First-principles data

orthorhombic K2BeH4 (space group Pnma) by r2SCAN shifted to the HSE06 gap → direct absorption edge (α = 1 μm⁻¹) 6.09 eV, calculated offset of the absorption onset above the band gap 0.17 eV, direct absorption edge (α = 10 μm⁻¹) 6.41 eV, direct absorption coefficient at 589 nm 0.00 per μm, ideal solar cell efficiency η (thickness L = 0.5 μm, direct absorption) 0.0 %
monoclinic Ba2AgTl3 (space group Cm) by DFT (r2SCAN) → average Bader volume per Ba atom 30.1 Å3, average Bader volume per Ag atom 29.9 Å3, average Bader volume per Tl atom 35.4 Å3
monoclinic LuY3S4 (space group C2/m) by DFT (r2SCAN) → real permittivity ε′ at 633 nm -8.0, imaginary dielectric function ε2(633 nm) 1.9
cubic La3Ir4Sn13 (space group Pm-3n) by DFT (r2SCAN) → minimum Ir–Sn interatomic distance 2.69 Å, minimum Sn–Sn interatomic distance 2.99 Å, minimum La–Sn interatomic distance 3.45 Å
tetragonal CaAg2NpS4 (space group I-4m2) by DFT (r2SCAN) → volume magnetization μ0M 0.20 T
Sc2Ni4GaSi3 (space group P-4m2) by DFT (r2SCAN) → color coordinate L* 72, colour parameter a* 1, yellowness (b*) 2, C*ab 2
monoclinic BaMg3Al (space group P2_1/m) by DFT (r2SCAN) → elastic shear modulus 17.6 GPa, Young's modulus of elasticity 43.6 GPa, Poisson's coefficient ν 0.24, calculated density 2.74 g/cm³, bulk modulus of elasticity 26.5 GPa, elastic anisotropy index Aᵁ 1.9
Mg6Rh2Cu (space group P-3m1) by DFT (r2SCAN) → Rh 4d PDOS at EF (states/eV/Rh atom) 0.66, Cu 3d PDOS at EF (states/eV/Cu atom) 0.088
hexagonal LaPt2In (space group P6_3/mmc) by DFT (r2SCAN) → enthalpy of formation -1.02 eV/atom
orthorhombic Ti3CSb (space group Cmcm) by DFT (r2SCAN) (remark: metallic, and in good metals electrons carry most of the heat) → bulk-to-shear modulus ratio 1.94, longitudinal speed of sound 6.34 km s⁻¹, shear wave velocity 3.50 km s⁻¹, mean acoustic wave velocity 3.90 km s⁻¹, Debye temperature θD 468 K, κ_min 1.2 W/m-K
CaIr3Sn7 (space group R-3c) by DFT (r2SCAN) → calculated Eg^SOC 0.00 eV
hexagonal Sc2Co3Pt (space group P6_3/mmc) by DFT (r2SCAN) → local magnetic moment on Sc -0.35 μ_B, local magnetic moment on Co 1.66 μ_B, local magnetic moment on Pt 0.07 μ_B